First-principles data

Sr3SiO (space group Pnma) was studied in r²SCAN+rVV10, where its E_form equals -1.53 eV/atom. Within DFT-r2SCAN, ScHf4Ti4N11 (space group P-1) is found to have an E_form of -1.78 eV/atom.